r2SCAN+D3(BJ) predicts that a neutral missing Ga atom (V_Ga) (site 4 of 4) in Ga2In2Se3Te (Pm) (32-atom cell, from the pure elements) has a defect formation energy of 1.95 eV.
BLYP gives a neutral Ni-on-Cu antisite (Ni_Cu) (next to 4 Ag, 4 Cu and 4 Sn) in Sn2NiCu3Ag2 (Pmm2) (32-atom cell, from the pure elements) (remark: doubtful: it includes the strain energy of another functional's geometry) a defect formation energy of -0.15 eV.
HSE06 predicts that a neutral missing In atom (V_In) (site 4 of 6) in In6P3AsSb2 (Pm) (24-atom cell, from the pure elements) (remark: doubtful: it includes the strain energy of another functional's geometry) has a defect formation energy of 3.90 eV.
MACE-MPA-0 (machine-learned potential) predicts that a neutral As-on-Sn antisite (As_Sn) in tin arsenide (I4mm) (32-atom cell, Sn-rich) has a defect formation energy of 0.55 eV.
r2SCAN gives a neutral missing Ti atom (V_Ti) (site 2 of 3) in Ti5NbSi6 (Immm) (24-atom cell, from the pure elements) a defect formation energy of 1.86 eV.
PET-OMat-S (machine-learned potential) predicts that a neutral missing Rh atom (Va_Rh) (site 1 of 2) in Rh6WV (P-6m2) (24-atom cell, from the pure elements) has a defect formation energy of 2.43 eV.
r2SCAN predicts that a neutral B vacancy (site 2 of 2) in MgTa3B8 (P6/mmm) (48-atom cell, from the pure elements) has a defect formation energy of 0.01 eV.
MACE-MPA-0 (machine-learned potential) gives a neutral Co-on-Ge antisite (Co_Ge) in ordered CoGe0.375Si0.625 (R3) (64-atom cell, from the pure elements) a defect formation energy of 0.57 eV.
r2SCAN predicts that a neutral missing P atom (V_P) (next to 3 Al and 1 In) in Al5InP6 (C222) (24-atom cell, from the pure elements) has a defect formation energy of 3.98 eV.
r2SCAN predicts that a neutral Sr-on-Ba antisite (site 2 of 2) in Ba4SrTe5 (R-3m) (30-atom cell, from the pure elements) has a defect formation energy of 0.23 eV.
PBEsol gives a neutral missing Ni atom (V_Ni) (next to 3 Fe, 5 Ni and 4 Pt) in Ni5Pt4Fe2 (C2/m) (33-atom cell, from the pure elements) a defect formation energy of 1.68 eV.
PET-OMat-S (machine-learned potential) predicts that a neutral missing Sn atom (V_Sn) (next to 1 Ag, 2 Au and 3 Ni) in Sn4AgAuNi2 (C2/m) (32-atom cell, from the pure elements) has a defect formation energy of 1.63 eV.
PET-MAD-S 1.6 (machine-learned potential) predicts that a neutral Ta-on-Ti antisite (Ta_Ti) (site 3 of 3) in Ta4Ti3SiC4 (P3m1) (48-atom cell, from the pure elements) has a defect formation energy of 0.61 eV.
r2SCAN gives a neutral missing Sn atom (V_Sn) (4-fold site) in ZnSnO2 (P-1) (32-atom cell, from the pure elements) a defect formation energy of 1.80 eV.
LDA predicts that a neutral Li interstitial in SnGe (Cm) (36-atom cell, Sn-rich) (remark: doubtful: it includes the strain energy of another functional's geometry) has a defect formation energy of -0.55 eV.
r2SCAN+D3(BJ) gives a neutral missing In atom (V_In) in In3AgPdIrY3 (P3) (27-atom cell, from the pure elements) a defect formation energy of 1.40 eV.
LDA predicts that a neutral missing Al atom (V_Al) (site 2 of 2) in Sn3Al2Zn3N8 (P-4) (32-atom cell, from the pure elements) (remark: doubtful: it includes the strain energy of another functional's geometry) has a defect formation energy of 7.94 eV.
r2SCAN+D3(BJ)-ATM predicts that a neutral Zn-on-Pt antisite (Zn_Pt) (4-fold site) in Zn4PdPt3Ba2 (P-4m2) (30-atom cell, from the pure elements) has a defect formation energy of 1.39 eV.
optB88-vdW predicts that a neutral Ru-on-Al antisite (site 1 of 6) in WRuCu2Al6 (Amm2) (30-atom cell, from the pure elements) (remark: doubtful: it includes the strain energy of another functional's geometry) has a defect formation energy of 0.32 eV.
r2SCAN+SOC gives a neutral N-on-As antisite in In2AlN2As (Imm2) (30-atom cell, from the pure elements) (remark: doubtful: it includes the strain energy of another functional's geometry) a defect formation energy of -0.11 eV.
BEEF-vdW predicts that a neutral O vacancy (site 7 of 8) in Mg7ZnO8 (Cm) (32-atom cell, from the pure elements) has a defect formation energy of 6.40 eV.
r2SCAN+D3(BJ)+SOC predicts that a neutral Sr vacancy in Sr2IrZn7 (P-4m2) (30-atom cell, from the pure elements) has a defect formation energy of 3.44 eV.
r2SCAN gives a neutral missing Sb atom (V_Sb) in Ag2ScSb (P4/mmm) (32-atom cell, from the pure elements) a defect formation energy of 2.49 eV.
PBEsol gives a neutral C self-interstitial (C_i) in VTiCSi (Pmm2) (32-atom cell, from the pure elements) a defect formation energy of 0.06 eV.